DFT results

Within r2SCAN, an O atom (bonded to 1 Ga and 3 Zn; 2.88 Å from the defect) at interstitial H (charge -1; as a hydroxyl; nearest metals Zn at 2.3 Å, Zn at 2.4 Å, Ga at 2.4 Å, Zn at 2.7 Å and Zn at 2.9 Å) in amorphous In-Ga-Zn oxide (In:Ga:Zn = 1:3:6) (remark: such values missed their lab check; a learned potential made the glass; metals trap two of the electrons, and in HSE06 such forms are almost never as stable as charge +1) is found to have a C_Q(¹⁷O) of 2.91 MHz and a quadrupolar asymmetry parameter η$_{Q}$ of 0.79.